First-principles data

formula  symmetry  theory  cell volume per atom [Å^3/atom]
Y$_{3}$Au$_{4}$Ga$_{2}$  No. 12  DFT (r2SCAN)  21.0